Computed values

We ran MACE-MPA-0 (machine-learned potential) on SnHg3Hf4O12 (Im-3) and found that its longitudinal speed of sound in a polycrystal is 4.987 km/s, its transverse speed of sound in a polycrystal is 2.416 km/s and its elastic Debye temperature is 340.5 K.